Calculated properties

Compound  Symmetry  Method  Result
Sr5Ge3  I4/mcm  r2SCAN  G-modulus 23 GPa; Young's modulus E 55 GPa
La4Mn3O12  P21/c  HSE06  theoretical electronic band gap 3.53 eV